First-principles data

Formula; System; Functional; Remark; Result
*BHBr2 → *BHBr + *Br over Mo(111); -; r2SCAN+rVV10//rev-vdW-DF2; "the same calculation in rev-vdW-DF2 missed its lab check; a reactant or product has no intact minimum; further bonds break past the saddle"; "transition-state energy relative to the adsorbed reactant 0.05 eV; transition-state level on the energy profile, with the gas-phase reactant as zero -3.16 eV"
the reaction Ru(CH2CHCHCH2)(PhEt)* → Ru(PhEt)* + CH2CHCHCH2* on Ru(0001) precovered with 10.1 H per nm²; 1.59 nm² cell, PhEt: ethylbenzene; r2SCAN+rVV10//rev-vdW-DF2; "the same calculation in rev-vdW-DF2 missed its lab check on clean surfaces' barriers; the barrier may be far too high, as the path may not begin at the reactant's lowest pose; the search may have missed a lower arrangement of the layer; the saddle is mainly another motion than the bond's breaking"; "transition-state energy relative to the adsorbed reactant 1.84 eV; transition-state level on the energy profile, with the gas-phase reactant as zero -1.45 eV; TS energy shift, covered minus clean surface, gas-referenced 2.00 eV"
reaction Rh(EtCp)(CO)2* → Rh(CO)2* + (EtCp)* on Rh(111); -; RPBE//rev-vdW-DF2; "it probably has a faster way to split; DFT didn't follow the whole path"; "transition-state energy relative to the adsorbed reactant 0.88 eV; transition-state level on the energy profile, with the gas-phase reactant as zero -0.48 eV"